First-principles data

| Crystal | Symmetry | System | Functional | Remark | Conduction-band effective mass [m_e] |
|---|---|---|---|---|---|
| tetragonal Cs₂HfCl₅I | I4mm | - | HSE06 | doubtful | 1.87 |
| monoclinic Bi₅SbTe₄S₅ | Cm | - | r2SCAN+D4 | - | 0.19 |
| triclinic AlIn₂Se₃ | P1 | - | rev-vdW-DF2 | - | 0.11 |
| monoclinic K₂MgZrS₄ | P2/m | - | r2SCAN | - | 0.62 |
| monoclinic Hf₂TiSnS₈ | C2/m | - | r2SCAN | doubtful | 0.62 |
| triclinic ReSTe | P-1 | - | TASK | - | 0.83 |
| rhombohedral CsKIn₂F₆ | R3 | - | r2SCAN | doubtful | 0.93 |
| hexagonal LuTeH | P-6m2 | - | PBEsol | doubtful | 0.28 |
| monoclinic SbSeO | C2 | sheet, 3-layer-thick film | rVV10 | - | 0.47 |
| TlGeF2Br | P21/m | - | rVV10 | - | 0.67 |
| tetragonal BaSr₂CaSb₂O | I4mm | - | HLE16 | - | 0.37 |
| monoclinic Mg₄Al₃GaS₁₀ | Cm | - | rev-vdW-DF2 | - | 0.32 |
| monoclinic KGaSe₂ | C2/c | - | optB88-vdW | - | 0.24 |
| Na9TaV2Te12 | P3m1 | - | r2SCAN | - | 0.64 |
| orthorhombic Ti₂GeO₆ | C222 | - | PBEsol | doubtful | 1.58 |
| monoclinic Al₅P₃As₂ | Cm | - | PBEsol+D3(BJ) | doubtful | 0.32 |